Simulation summary

## the aqueous equilibrium [Si(C3H2O4)(OH)3]⁻ + H2O ⇌ [Si(C3H2O4)(OH)4]²⁻ + H⁺, ligand, in any protonation state: malonate
LC-ωPBE-D3(BJ)/SMD//B3LYP-D4 with no outer waters and a literature proton hydration energy results
remark: the same calculation in ωB97M-V/SMD missed its lab check; the method's mean absolute error on like measurements is 4.1 log units
pKa at 25 °C: 11.3

## ionization equilibrium [Mn(NO3)(H2O)5]⁺ ⇌ H⁺ + [Mn(NO3)(OH)(H2O)4] in aqueous media, ligand, in any protonation state: nitrate
PBE0-D3(BJ)/SMD//B3LYP-D4 with 12 explicit outer waters results
remark: the same calculation in ωB97M-V/SMD missed its lab check; the method's mean absolute error on like measurements is 2.2 log units
pKa at 25 °C: 5.5